Relaxed structures from a DFT study of N2 adsorbed on Si-terminated NbSi2(10-12) precovered with 15.6 Si per nm²

They can include metastable forms and reference structures, such as a clean host or a free molecule. Learned potentials proposed many of the starting structures, and made any amorphous part.

A slab (N2Nb27Si84), relaxed in rev-vdW-DF2 with the first 45 atoms held:
113
Lattice="14.3393 0 0 -4.658 10.7008 0 0 0 25" pbc="T T F"
Si 10.837 1.617 6
Si 6.56 2.243 6.037
Si -0.275 5.184 6
Si 9.787 5.81 6.037
Si 2.952 8.751 6
Si -1.325 9.377 6.037
Si 13.782 0.504 6.487
Si 2.67 4.071 6.487
Si 5.897 7.638 6.487
Nb 8.364 0.541 6.881
Si 4.105 1.081 6.863
Nb 11.592 4.108 6.881
Si 7.332 4.648 6.863
Nb 0.479 7.674 6.881
Si 10.559 8.215 6.863
Nb 0.284 2.986 7.313
Nb 3.511 6.553 7.313
Nb 6.738 10.12 7.313
Nb 1.702 0.082 7.744
Nb 4.929 3.648 7.744
Nb 8.156 7.215 7.744
Si 9.119 3.031 7.763
Si -1.993 6.598 7.763
Si 1.234 10.165 7.763
Si 12.238 1.901 8.138
Si 1.126 5.468 8.138
Si 4.353 9.035 8.138
Si 6.803 2.023 8.588
Si 2.526 2.649 8.626
Si 10.03 5.59 8.588
Si 5.753 6.216 8.626
Si -1.082 9.157 8.588
Si 8.981 9.783 8.626
Si 9.748 0.911 9.076
Si -1.364 4.478 9.076
Si 1.863 8.045 9.076
Nb 4.331 0.947 9.47
Si 0.071 1.487 9.451
Nb 7.558 4.514 9.47
Si 3.298 5.054 9.451
Nb 10.785 8.081 9.47
Si 6.525 8.621 9.451
Nb 10.589 3.393 9.901
Nb -0.523 6.96 9.901
Nb 2.704 10.526 9.901
Nb 12.01 0.491 10.329
Si 5.092 3.442 10.295
Nb 0.882 4.061 10.316
Nb 4.104 7.639 10.345
Si -2.801 10.545 10.333
Si 8.338 7.023 10.358
Si 8.189 2.277 10.7
Si 11.461 5.842 10.733
Si 0.318 9.406 10.708
Si 2.692 2.384 11.137
Si 5.993 6.001 11.143
Si 12.842 3.036 11.174
Si 1.711 6.619 11.159
Si 9.239 9.535 11.187
Si 4.936 10.166 11.168
Si 5.787 1.296 11.604
Si 8.996 4.915 11.65
Si -2.158 8.384 11.681
Si 10.364 1.871 11.951
Nb 0.323 1.373 12.128
Nb 3.555 4.977 12.097
Si -0.722 5.463 12.118
Nb 6.759 8.498 12.076
Si 2.516 9.02 12.1
Nb 3.386 0.211 12.409
Nb 6.546 3.766 12.435
Nb 9.78 7.368 12.636
Si 12.192 0.274 12.905
Si 1.145 3.963 12.903
Nb 11.211 4.37 12.911
Nb 7.979 0.898 13.038
Si 4.231 2.643 12.98
Si 4.375 7.362 12.972
Nb 0.058 8.028 12.961
Si 7.37 6.186 13.308
Si -3.559 9.828 13.296
Si 8.774 3.381 13.597
Si 1.063 10.37 13.57
Si -0.982 3.098 13.715
Si 2.071 6.507 13.722
Si 5.228 10.038 13.669
Si -2.147 6.711 13.775
Si 8.294 8.925 14.228
Si 10.569 1.619 14.414
Si 5.487 4.803 14.581
Si 13.92 0.465 14.712
Si 1.5 2.448 14.813
Si 6.236 2.385 14.798
Si 3.091 4.339 14.762
Si 6.054 8.19 14.83
Si -1.43 9.908 14.877
Si 3.861 1.524 15.025
Si 8.953 6.344 15.23
Si 3.603 7.92 15.241
Si 2.812 10.161 15.433
Si 12.127 4.269 15.488
Si 0.331 6.9 15.463
Si 10.828 7.692 15.516
Si 9.776 4.15 15.552
Si 0.613 9.194 15.73
Si 8.294 1.702 15.929
Si 6.704 6.311 16.086
Si -0.59 2.427 16.157
Si -3.412 9.954 16.187
Si 2.442 6.084 16.294
Si -1.731 6.332 16.514
N 6.523 10.005 17.708
N 7.377 10.467 18.227

A slab (N2Nb27Si84), relaxed in rev-vdW-DF2 with the first 45 atoms held:
113
Lattice="14.3393 0 0 -4.658 10.7008 0 0 0 25" pbc="T T F"
Si 10.837 1.617 6
Si 6.56 2.243 6.037
Si -0.275 5.184 6
Si 9.787 5.81 6.037
Si 2.952 8.751 6
Si -1.325 9.377 6.037
Si 13.782 0.504 6.487
Si 2.67 4.071 6.487
Si 5.897 7.638 6.487
Nb 8.364 0.541 6.881
Si 4.105 1.081 6.863
Nb 11.592 4.108 6.881
Si 7.332 4.648 6.863
Nb 0.479 7.674 6.881
Si 10.559 8.215 6.863
Nb 0.284 2.986 7.313
Nb 3.511 6.553 7.313
Nb 6.738 10.12 7.313
Nb 1.702 0.082 7.744
Nb 4.929 3.648 7.744
Nb 8.156 7.215 7.744
Si 9.119 3.031 7.763
Si -1.993 6.598 7.763
Si 1.234 10.165 7.763
Si 12.238 1.901 8.138
Si 1.126 5.468 8.138
Si 4.353 9.035 8.138
Si 6.803 2.023 8.588
Si 2.526 2.649 8.626
Si 10.03 5.59 8.588
Si 5.753 6.216 8.626
Si -1.082 9.157 8.588
Si 8.981 9.783 8.626
Si 9.748 0.911 9.076
Si -1.364 4.478 9.076
Si 1.863 8.045 9.076
Nb 4.331 0.947 9.47
Si 0.071 1.487 9.451
Nb 7.558 4.514 9.47
Si 3.298 5.054 9.451
Nb 10.785 8.081 9.47
Si 6.525 8.621 9.451
Nb 10.589 3.393 9.901
Nb -0.523 6.96 9.901
Nb 2.704 10.526 9.901
Nb 12.004 0.493 10.346
Si 5.1 3.447 10.306
Nb 0.887 4.066 10.311
Nb 4.103 7.639 10.341
Si -2.808 10.546 10.322
Si 8.329 7.029 10.363
Si 8.227 2.256 10.699
Si 11.459 5.859 10.714
Si 0.32 9.402 10.707
Si 2.688 2.397 11.129
Si 12.84 3.037 11.137
Si 5.998 6 11.148
Si 1.715 6.633 11.174
Si 9.219 9.53 11.184
Si 4.923 10.175 11.294
Si 5.78 1.296 11.595
Si 8.976 4.927 11.636
Si -2.166 8.387 11.671
Nb 6.774 8.467 12.03
Nb 0.324 1.381 12.129
Si 10.397 1.911 12.088
Nb 3.582 5.008 12.13
Si -0.717 5.464 12.111
Si 2.535 9.05 12.106
Nb 3.359 0.215 12.388
Nb 6.549 3.731 12.457
Nb 9.785 7.353 12.649
Nb 11.206 4.41 12.846
Si 12.087 0.269 12.939
Si 1.093 3.964 12.9
Nb 7.932 0.88 13.017
Si 4.212 2.641 12.975
Si 4.395 7.484 12.958
Nb 0.037 8.027 12.964
Si 7.372 6.168 13.304
Si -3.576 9.835 13.28
Si 8.874 3.262 13.488
Si 1.016 10.364 13.527
Si -1.09 3.005 13.643
Si 2.1 6.591 13.737
Si -2.148 6.704 13.778
Si 8.252 8.884 14.188
Si 10.103 0.058 14.293
Si 5.373 4.903 14.47
Si 13.852 0.429 14.7
Si 2.967 4.391 14.736
Si 5.905 8.429 14.722
Si 6.115 2.424 14.834
Si 1.464 2.452 14.783
Si -1.507 9.885 14.839
Si 3.755 1.5 14.981
Si 8.851 6.254 15.279
Si 3.509 8.067 15.261
Si 9.914 4.115 15.413
Si 12.237 4.272 15.402
Si 2.602 10.316 15.415
Si 0.3 6.863 15.46
Si 10.732 7.625 15.454
Si 9.155 1.831 15.558
Si 0.509 9.146 15.685
Si 6.526 6.468 15.974
Si -0.575 2.384 16.157
Si -3.489 9.885 16.152
Si 2.441 6.15 16.303
Si -1.756 6.315 16.523
Si 7.206 1.574 16.875
N 7.463 9.567 17.894
N 6.855 10.467 18.081

A slab (N2Nb27Si84), relaxed in rev-vdW-DF2 with the first 45 atoms held:
113
Lattice="14.3393 0 0 -4.658 10.7008 0 0 0 25" pbc="T T F"
Si 10.837 1.617 6
Si 6.56 2.243 6.037
Si -0.275 5.184 6
Si 9.787 5.81 6.037
Si 2.952 8.751 6
Si -1.325 9.377 6.037
Si 13.782 0.504 6.487
Si 2.67 4.071 6.487
Si 5.897 7.638 6.487
Nb 8.364 0.541 6.881
Si 4.105 1.081 6.863
Nb 11.592 4.108 6.881
Si 7.332 4.648 6.863
Nb 0.479 7.674 6.881
Si 10.559 8.215 6.863
Nb 0.284 2.986 7.313
Nb 3.511 6.553 7.313
Nb 6.738 10.12 7.313
Nb 1.702 0.082 7.744
Nb 4.929 3.648 7.744
Nb 8.156 7.215 7.744
Si 9.119 3.031 7.763
Si -1.993 6.598 7.763
Si 1.234 10.165 7.763
Si 12.238 1.901 8.138
Si 1.126 5.468 8.138
Si 4.353 9.035 8.138
Si 6.803 2.023 8.588
Si 2.526 2.649 8.626
Si 10.03 5.59 8.588
Si 5.753 6.216 8.626
Si -1.082 9.157 8.588
Si 8.981 9.783 8.626
Si 9.748 0.911 9.076
Si -1.364 4.478 9.076
Si 1.863 8.045 9.076
Nb 4.331 0.947 9.47
Si 0.071 1.487 9.451
Nb 7.558 4.514 9.47
Si 3.298 5.054 9.451
Nb 10.785 8.081 9.47
Si 6.525 8.621 9.451
Nb 10.589 3.393 9.901
Nb -0.523 6.96 9.901
Nb 2.704 10.526 9.901
Nb 12.009 0.491 10.329
Si 5.092 3.442 10.295
Nb 0.882 4.061 10.317
Nb 4.104 7.639 10.345
Si -2.802 10.545 10.333
Si 8.338 7.023 10.358
Si 8.189 2.277 10.7
Si 11.461 5.843 10.733
Si 0.317 9.406 10.708
Si 2.692 2.383 11.137
Si 5.992 5.999 11.143
Si 12.842 3.035 11.174
Si 1.711 6.618 11.159
Si 9.239 9.536 11.187
Si 4.936 10.165 11.168
Si 5.787 1.295 11.604
Si 8.996 4.914 11.649
Si -2.157 8.384 11.681
Si 10.366 1.871 11.952
Nb 0.323 1.371 12.129
Nb 3.555 4.976 12.097
Si -0.722 5.463 12.119
Nb 6.758 8.497 12.075
Si 2.516 9.021 12.1
Nb 3.386 0.21 12.408
Nb 6.547 3.765 12.435
Nb 9.78 7.367 12.634
Si 12.192 0.273 12.905
Si 1.144 3.962 12.905
Nb 11.211 4.371 12.911
Nb 7.979 0.898 13.037
Si 4.231 2.643 12.98
Si 4.369 7.362 12.968
Nb 0.058 8.028 12.962
Si 7.372 6.182 13.304
Si -3.561 9.826 13.297
Si 8.775 3.381 13.596
Si 1.063 10.369 13.569
Si -0.983 3.096 13.716
Si 2.07 6.503 13.723
Si 5.232 10.042 13.671
Si -2.149 6.713 13.775
Si 8.291 8.918 14.23
Si 10.563 1.619 14.419
Si 5.495 4.793 14.591
Si 13.916 0.455 14.718
Si 1.501 2.448 14.818
Si 6.239 2.379 14.8
Si 3.098 4.337 14.765
Si 6.039 8.169 14.811
Si -1.43 9.907 14.876
Si 3.862 1.522 15.024
Si 8.952 6.362 15.229
Si 3.597 7.921 15.24
Si 2.81 10.162 15.434
Si 9.773 4.165 15.547
Si 12.125 4.267 15.487
Si 0.332 6.897 15.464
Si 10.839 7.692 15.529
Si 0.612 9.192 15.73
Si 8.302 1.699 15.93
Si 6.706 6.31 16.09
Si -0.594 2.42 16.157
Si -3.408 9.956 16.191
Si 2.443 6.083 16.295
Si -1.726 6.326 16.52
N 7.237 9.926 17.798
N 6.235 10.167 18.187

A slab (N2Nb27Si84), relaxed in rev-vdW-DF2 with the first 45 atoms held:
113
Lattice="14.3393 0 0 -4.658 10.7008 0 0 0 25" pbc="T T F"
Si 10.837 1.617 6
Si 6.56 2.243 6.037
Si -0.275 5.184 6
Si 9.787 5.81 6.037
Si 2.952 8.751 6
Si -1.325 9.377 6.037
Si 13.782 0.504 6.487
Si 2.67 4.071 6.487
Si 5.897 7.638 6.487
Nb 8.364 0.541 6.881
Si 4.105 1.081 6.863
Nb 11.592 4.108 6.881
Si 7.332 4.648 6.863
Nb 0.479 7.674 6.881
Si 10.559 8.215 6.863
Nb 0.284 2.986 7.313
Nb 3.511 6.553 7.313
Nb 6.738 10.12 7.313
Nb 1.702 0.082 7.744
Nb 4.929 3.648 7.744
Nb 8.156 7.215 7.744
Si 9.119 3.031 7.763
Si -1.993 6.598 7.763
Si 1.234 10.165 7.763
Si 12.238 1.901 8.138
Si 1.126 5.468 8.138
Si 4.353 9.035 8.138
Si 6.803 2.023 8.588
Si 2.526 2.649 8.626
Si 10.03 5.59 8.588
Si 5.753 6.216 8.626
Si -1.082 9.157 8.588
Si 8.981 9.783 8.626
Si 9.748 0.911 9.076
Si -1.364 4.478 9.076
Si 1.863 8.045 9.076
Nb 4.331 0.947 9.47
Si 0.071 1.487 9.451
Nb 7.558 4.514 9.47
Si 3.298 5.054 9.451
Nb 10.785 8.081 9.47
Si 6.525 8.621 9.451
Nb 10.589 3.393 9.901
Nb -0.523 6.96 9.901
Nb 2.704 10.526 9.901
Nb 11.996 0.493 10.322
Si 5.093 3.431 10.311
Nb 0.896 4.045 10.338
Nb 4.101 7.621 10.325
Si 8.328 7.014 10.362
Si -2.792 10.551 10.356
Si 8.219 2.272 10.693
Si 11.462 5.861 10.715
Si 0.329 9.404 10.716
Si 4.945 10.142 11.14
Si 2.736 2.43 11.164
Si 12.851 3.079 11.171
Si 5.977 5.972 11.171
Si 1.699 6.637 11.174
Si 9.216 9.525 11.188
Si 5.758 1.302 11.613
Si 8.99 4.918 11.655
Si -2.13 8.414 11.703
Nb 3.503 4.937 12.01
Nb 0.267 1.342 12.095
Si 10.408 1.892 12.065
Si -0.713 5.436 12.117
Nb 6.743 8.457 12.089
Si 2.525 9.003 12.091
Nb 6.622 3.769 12.437
Nb 3.324 0.301 12.544
Nb 9.787 7.367 12.651
Nb 11.211 4.405 12.849
Si 12.207 0.215 12.892
Si 4.313 7.303 12.917
Nb 7.95 0.872 12.971
Si 1.08 3.941 13.008
Nb 0.098 8.027 12.969
Si 4.312 2.739 13.103
Si 7.406 6.173 13.298
Si -3.634 9.774 13.295
Si 8.945 3.224 13.501
Si 1.081 10.337 13.578
Si 12.763 2.457 13.681
Si 1.945 6.208 13.694
Si -2.098 6.72 13.738
Si 5.258 10.028 13.652
Si 1.821 2.008 14.229
Si 8.343 9.067 14.275
Si 3.954 4.742 14.609
Si 6.112 7.971 14.749
Si 6.468 2.316 14.801
Si 6.266 4.685 15.03
Si -1.267 9.99 14.99
Si 0.149 0.623 15.13
Si 4.064 1.667 15.23
Si 9.11 6.268 15.237
Si 3.709 7.847 15.18
Si 11.01 0.762 15.262
Si 12.213 4.126 15.385
Si 2.972 10.096 15.384
Si 9.858 4.041 15.492
Si 0.434 6.836 15.45
Si 10.96 7.64 15.527
Si 8.746 1.606 15.625
Si 0.767 9.131 15.742
Si 2.624 5.985 16.228
Si 12.814 1.886 16.277
Si 7.067 6.468 16.422
Si -3.142 9.817 16.437
Si -1.626 6.167 16.466
N 1.381 3.081 18.077
N 2.139 2.389 18.477

A slab (N2Nb27Si84), relaxed in rev-vdW-DF2 with the first 45 atoms held:
113
Lattice="14.3393 0 0 -4.658 10.7008 0 0 0 25" pbc="T T F"
Si 10.837 1.617 6
Si 6.56 2.243 6.037
Si -0.275 5.184 6
Si 9.787 5.81 6.037
Si 2.952 8.751 6
Si -1.325 9.377 6.037
Si 13.782 0.504 6.487
Si 2.67 4.071 6.487
Si 5.897 7.638 6.487
Nb 8.364 0.541 6.881
Si 4.105 1.081 6.863
Nb 11.592 4.108 6.881
Si 7.332 4.648 6.863
Nb 0.479 7.674 6.881
Si 10.559 8.215 6.863
Nb 0.284 2.986 7.313
Nb 3.511 6.553 7.313
Nb 6.738 10.12 7.313
Nb 1.702 0.082 7.744
Nb 4.929 3.648 7.744
Nb 8.156 7.215 7.744
Si 9.119 3.031 7.763
Si -1.993 6.598 7.763
Si 1.234 10.165 7.763
Si 12.238 1.901 8.138
Si 1.126 5.468 8.138
Si 4.353 9.035 8.138
Si 6.803 2.023 8.588
Si 2.526 2.649 8.626
Si 10.03 5.59 8.588
Si 5.753 6.216 8.626
Si -1.082 9.157 8.588
Si 8.981 9.783 8.626
Si 9.748 0.911 9.076
Si -1.364 4.478 9.076
Si 1.863 8.045 9.076
Nb 4.331 0.947 9.47
Si 0.071 1.487 9.451
Nb 7.558 4.514 9.47
Si 3.298 5.054 9.451
Nb 10.785 8.081 9.47
Si 6.525 8.621 9.451
Nb 10.589 3.393 9.901
Nb -0.523 6.96 9.901
Nb 2.704 10.526 9.901
Nb 12.009 0.491 10.328
Si 5.091 3.442 10.294
Nb 0.882 4.062 10.317
Nb 4.104 7.639 10.347
Si -2.802 10.544 10.333
Si 8.339 7.024 10.358
Si 8.189 2.277 10.7
Si 11.461 5.842 10.734
Si 0.317 9.406 10.709
Si 2.691 2.382 11.136
Si 5.995 6.003 11.141
Si 12.843 3.036 11.174
Si 1.712 6.618 11.159
Si 9.239 9.535 11.187
Si 4.935 10.166 11.169
Si 5.787 1.294 11.603
Si 8.996 4.915 11.649
Si -2.158 8.384 11.681
Si 10.364 1.87 11.949
Nb 0.324 1.373 12.129
Nb 3.561 4.979 12.102
Si -0.722 5.464 12.12
Nb 6.759 8.499 12.076
Si 2.515 9.022 12.101
Nb 3.385 0.21 12.409
Nb 6.545 3.765 12.431
Nb 9.779 7.367 12.637
Si 12.194 0.275 12.903
Si 1.143 3.961 12.902
Nb 11.21 4.369 12.912
Nb 7.979 0.898 13.037
Si 4.231 2.639 12.978
Si 4.377 7.366 12.974
Nb 0.057 8.029 12.962
Si 7.372 6.186 13.306
Si -3.56 9.827 13.296
Si 8.77 3.382 13.596
Si 1.061 10.372 13.571
Si -0.984 3.097 13.717
Si 2.07 6.514 13.723
Si 5.233 10.046 13.672
Si -2.15 6.711 13.778
Si 8.294 8.925 14.228
Si 10.572 1.627 14.412
Si 5.462 4.815 14.553
Si 13.918 0.463 14.713
Si 1.497 2.438 14.813
Si 6.232 2.395 14.795
Si 3.069 4.337 14.76
Si 6.054 8.194 14.828
Si -1.431 9.908 14.877
Si 3.861 1.524 15.024
Si 8.943 6.35 15.234
Si 3.599 7.921 15.242
Si 2.813 10.165 15.433
Si 12.124 4.274 15.489
Si 0.327 6.904 15.465
Si 10.82 7.697 15.514
Si 9.772 4.156 15.551
Si 0.613 9.198 15.732
Si 8.293 1.713 15.924
Si 6.686 6.305 16.076
Si -0.593 2.429 16.157
Si -3.412 9.958 16.19
Si 2.436 6.086 16.295
Si -1.739 6.34 16.512
N 7.156 9.801 17.809
N 11.424 0.119 17.966

A slab (Nb27Si84), relaxed in rev-vdW-DF2 with the first 45 atoms held:
111
Lattice="14.3393 0 0 -4.658 10.7008 0 0 0 25" pbc="T T F"
Si 10.837 1.617 6
Si 6.56 2.243 6.037
Si -0.275 5.184 6
Si 9.787 5.81 6.037
Si 2.952 8.751 6
Si -1.325 9.377 6.037
Si 13.782 0.504 6.487
Si 2.67 4.071 6.487
Si 5.897 7.638 6.487
Nb 8.364 0.541 6.881
Si 4.105 1.081 6.863
Nb 11.592 4.108 6.881
Si 7.332 4.648 6.863
Nb 0.479 7.674 6.881
Si 10.559 8.215 6.863
Nb 0.284 2.986 7.313
Nb 3.511 6.553 7.313
Nb 6.738 10.12 7.313
Nb 1.702 0.082 7.744
Nb 4.929 3.648 7.744
Nb 8.156 7.215 7.744
Si 9.119 3.031 7.763
Si -1.993 6.598 7.763
Si 1.234 10.165 7.763
Si 12.238 1.901 8.138
Si 1.126 5.468 8.138
Si 4.353 9.035 8.138
Si 6.803 2.023 8.588
Si 2.526 2.649 8.626
Si 10.03 5.59 8.588
Si 5.753 6.216 8.626
Si -1.082 9.157 8.588
Si 8.981 9.783 8.626
Si 9.748 0.911 9.076
Si -1.364 4.478 9.076
Si 1.863 8.045 9.076
Nb 4.331 0.947 9.47
Si 0.071 1.487 9.451
Nb 7.558 4.514 9.47
Si 3.298 5.054 9.451
Nb 10.785 8.081 9.47
Si 6.525 8.621 9.451
Nb 10.589 3.393 9.901
Nb -0.523 6.96 9.901
Nb 2.704 10.526 9.901
Nb 11.996 0.493 10.323
Si 5.093 3.431 10.311
Nb 0.896 4.045 10.337
Nb 4.101 7.621 10.326
Si 8.328 7.014 10.362
Si -2.792 10.551 10.356
Si 8.219 2.272 10.693
Si 11.462 5.861 10.715
Si 0.329 9.404 10.716
Si 4.945 10.141 11.141
Si 2.737 2.431 11.164
Si 12.851 3.079 11.171
Si 5.978 5.972 11.172
Si 1.7 6.638 11.174
Si 9.216 9.524 11.188
Si 5.758 1.302 11.614
Si 8.99 4.918 11.654
Si -2.13 8.415 11.703
Nb 3.504 4.938 12.009
Nb 0.267 1.342 12.095
Si 10.408 1.892 12.065
Si -0.713 5.436 12.116
Nb 6.743 8.457 12.089
Si 2.526 9.003 12.092
Nb 6.623 3.769 12.437
Nb 3.324 0.302 12.543
Nb 9.788 7.367 12.652
Nb 11.211 4.405 12.848
Si 12.207 0.216 12.895
Si 4.312 7.303 12.92
Nb 7.951 0.872 12.972
Si 1.08 3.94 13.007
Nb 0.098 8.027 12.968
Si 4.313 2.74 13.105
Si 7.406 6.174 13.298
Si -3.635 9.775 13.293
Si 8.946 3.224 13.501
Si 1.081 10.338 13.578
Si 12.765 2.458 13.683
Si 1.938 6.201 13.694
Si -2.097 6.718 13.738
Si 5.26 10.032 13.654
Si 1.824 2.008 14.227
Si 8.342 9.067 14.275
Si 3.96 4.75 14.603
Si 6.11 7.973 14.749
Si 6.469 2.316 14.801
Si 6.27 4.685 15.031
Si -1.267 9.991 14.989
Si 0.154 0.628 15.131
Si 4.064 1.67 15.234
Si 9.11 6.267 15.236
Si 3.707 7.843 15.185
Si 11.02 0.762 15.268
Si 12.215 4.131 15.381
Si 0.432 6.842 15.449
Si 2.975 10.096 15.385
Si 9.86 4.04 15.492
Si 10.958 7.644 15.523
Si 8.751 1.607 15.623
Si 0.768 9.136 15.742
Si 2.619 5.975 16.226
Si 12.825 1.894 16.281
Si 7.068 6.47 16.421
Si -3.143 9.819 16.436
Si -1.629 6.172 16.462
